formula & space group & system & method & remark & result \\
\hline
IrO2 & P42/mnm & Rh migration by the vacancy mechanism, on Ir's site, paired with a vacancy of Ir & optB86b-vdW on r2SCAN geometries & not checked against measurements; activation energies built on it missed their lab check & migration barrier E$_{m}$ (∥ [1$\bar{1}$0]) 4.37 eV; in-plane (001) migration barrier, upper bound 4.48 eV; upper bound on the 3D migration barrier 4.60 eV; energy of the highest solute–vacancy exchange transition state above the lowest-energy solute–vacancy pair 4.03 eV \\
diffusion of the pair of substitutional Si and a vacancy on Ta sites along the (0001) twin boundary in WC-type TaN & - & - & RPBE & not checked against measurements & [11$\bar{2}$0] migration barrier 3.32 eV; [$\bar{1}$100] migration barrier 3.32 eV \\
Ni2Si & Pnma & Ti migration by the vacancy mechanism, on Ni's site, paired with a vacancy of Ni, axes b < a < c & RPBE on r2SCAN geometries & not checked against measurements; activation energies built on it missed their lab check & migration barrier E$_{m}$ (∥ [010]) 1.51 eV; in-plane (100) migration barrier, upper bound 1.74 eV; upper bound on the 3D migration barrier 1.74 eV; energy of the highest solute–vacancy exchange transition state above the lowest-energy solute–vacancy pair 1.09 eV \\
nickel disilicide & No. 225 & Rh diffusion via vacancies, substituting for Ni, as a complex with a vacant Ni site & PBEsol on r2SCAN geometries & not checked against measurements; an upper bound; activation energies built on it missed their lab check & migration barrier in all three dimensions 3.80 eV; energy of the highest solute–vacancy exchange transition state above the lowest-energy solute–vacancy pair 3.55 eV \\